Calculated properties

Q: What does r2SCAN meta-GGA give for Mg11HgB18O39 [P3m1]?
A: The D_calc is 3.36 g/cm³, the decomposition energy (negative if stable) is 22 meV per atom and the cohesive energy E_c is 6.19 eV/atom.

Task: estimate the r2SCAN+rVV10 result for manganese(III) bromide (MnBr3) [Fddd].
Answer: D_calc 4.55 g/cm³, decomposition energy (negative if stable) 15 meV per atom and cohesive energy E_c 2.90 eV/atom